Calculated properties

* BiSbTe3 (space group R3m), nanosheet, layer count 3: HSE06@PBE theoretical smallest direct gap 0.562 eV
* Cd3S2Te (space group Cm), point defect Sb_Te, site fraction 1/6: SevenNet-l3i5 (machine-learned potential) substitution energy 1.24 eV